Calculated properties

formula	space group	system	method	remark	result
ZrTiPd	P4/nmm	-0.8% (001) biaxial strain	EAM (force field)	doubtful: it relaxed to a cell whose proportions differ from the given one's by over 8%	lowest optical phonon at the zone centre (negative if imaginary) 87.19 cm⁻¹
Sr₂Ag₂AsPO₈	Amm2	-	WC	-	volume 14.4 Å³/atom
Ru₂ZnAl₃	Cmmm	-	SevenNet-l3i5 (machine-learned potential)	-	lowest optical phonon at the zone centre (negative if imaginary) 53.33 cm⁻¹
ordered In₀.₅Al₀.₅Sb	P4̄m2	-0.8% (001) biaxial strain	PBEsol	-	theoretical smallest direct gap 0.466 eV
NaBO2	Cmc21	+3% uniaxial strain along [010]	PET-OMat-S+D3(BJ) (machine-learned potential)	doubtful: it relaxed to a cell whose proportions differ from the given one's by over 8%	energy relative to the unstrained cell 2.885 meV/atom; uniaxial stress, positive in tension 2.506 GPa
Pd₂B	Pnnm	-1% [001] uniaxial strain	PET-OMat-S (machine-learned potential)	without LO-TO splitting	highest zone-center phonon 576 cm-1
magnesite (MgCO₃)	R3̄c	-3% [11̄00] uniaxial strain	vdW-DF3-opt2	-	theoretical band gap 5.02 eV
MoAl₂	Cmmm	-	PBEsol	-	lowest optical phonon at the zone centre (negative if imaginary) 139.2 cm⁻¹